Computed values

[B2GP-PLYP-D3(BJ)//ωB97X-D3(BJ)] process TaFCl(g) + e⁻ → TaCl(g) + F⁺(g) + 2e⁻ (remark: not checked against measurements; includes a large, rough spin-orbit shift; a ground state's spin is unsure; spin-contaminated): reaction threshold energy from thermochemistry at 0 K = 24.04 eV
[B2GP-PLYP-D3(BJ)//ωB97X-D3(BJ)] process RhOBr(g) + e⁻ → RhO(g) + Br⁺(g) + 2e⁻ (remark: not checked against measurements): reaction threshold energy from thermochemistry at 0 K = 14.51 eV
[ωB97M-V//ωB97X-D3(BJ)] gas-phase dissociative electron attachment e⁻ + Hthd → thd⁻ + H, parent molecule: 2,2,6,6-tetramethyl-3,5-heptanedione (enol), thd: the neutral radical of the 2,2,6,6-tetramethyl-3,5-heptanedionato ligand (remark: not checked against measurements): reaction threshold energy from thermochemistry at 0 K = 1.35 eV
[B2GP-PLYP-D3(BJ)//ωB97X-D3(BJ)] the gas-phase ion-pair formation e⁻ + Ca(allyl) → Ca⁺ + allyl⁻ + e⁻ (remark: not checked against measurements): reaction threshold energy from thermochemistry at 0 K = 7.02 eV
[ωB97M-V//ωB97X-D3(BJ)] electron-impact ion-pair formation from gas-phase MnI(CO)3 producing MnI(CO)2⁻ and CO⁺ (remark: not checked against measurements; the double hybrid and the other functionals disagree; a ground state's spin is unsure; spin-contaminated): reaction threshold energy from thermochemistry at 0 K = 13.03 eV
[PBE0-D3(BJ)//ωB97X-D3(BJ)] gas-phase dissociative electron attachment e⁻ + NEtMe → CH3CH2NCH2 + H⁻, parent molecule: ethylmethylaminyl radical (remark: not checked against measurements): reaction threshold energy from thermochemistry at 0 K = 1.00 eV
[r2SCAN-D4//ωB97X-D3(BJ)] gas-phase dissociative electron attachment e⁻ + SiF3(NEtMe) → SiF2(NEtMe)⁻ + F (remark: not checked against measurements): reaction threshold energy from thermochemistry at 0 K = 5.24 eV
[CCSD(T)//ωB97X-D3(BJ)] gas-phase dissociative ionization e⁻ + SiMe2Br → SiMe2⁺ + Br + 2 e⁻ (remark: not checked against measurements): reaction threshold energy from thermochemistry at 0 K = 10.87 eV
[ωB97M-V//ωB97X-D3(BJ)] gas-phase dissociative electron attachment e⁻ + HfCl2(OMe) → HfCl(OMe)⁻ + Cl (remark: not checked against measurements): reaction threshold energy from thermochemistry at 0 K = 4.36 eV
[ωB97M-V//ωB97X-D3(BJ)] gas-phase dissociative electron attachment e⁻ + Zr(NH2)(NMe2)2 → Zr(NMe2)2 + NH2⁻ (remark: not checked against measurements; a ground state's spin is unsure; spin-contaminated): reaction threshold energy from thermochemistry at 0 K = 3.76 eV
[PBE0-D3(BJ)//ωB97X-D3(BJ)] dissociative electron attachment to gas-phase AsFBr yielding Br⁻ and AsF (remark: not checked against measurements): reaction threshold energy from thermochemistry at 0 K = -0.45 eV
[r2SCAN-D4//ωB97X-D3(BJ)] the gas-phase dissociative ionization e⁻ + Si(SiH3)Cl2 → SiCl2⁺ + SiH3 + 2 e⁻ (remark: not checked against measurements): reaction threshold energy from thermochemistry at 0 K = 11.01 eV
[CCSD(T)//ωB97X-D3(BJ)] dissociative electron attachment to gas-phase HCOF yielding O⁻ and CHF (remark: not checked against measurements): reaction threshold energy from thermochemistry at 0 K = 6.52 eV
[B2GP-PLYP-D3(BJ)//ωB97X-D3(BJ)] the gas-phase ion-pair formation e⁻ + TaCl3(NH2) → TaCl2(NH2)⁺ + Cl⁻ + e⁻ (remark: not checked against measurements): reaction threshold energy from thermochemistry at 0 K = 7.83 eV
[ωB97M-V//ωB97X-D3(BJ)] electron-impact ion-pair formation from gas-phase PHCl giving PCl⁺ and H⁻ (remark: not checked against measurements): reaction threshold energy from thermochemistry at 0 K = 11.35 eV
[B2GP-PLYP-D3(BJ)//ωB97X-D3(BJ)] the gas-phase ion-pair formation e⁻ + AlOBr → AlBr⁺ + O⁻ + e⁻ (remark: not checked against measurements): reaction threshold energy from thermochemistry at 0 K = 11.98 eV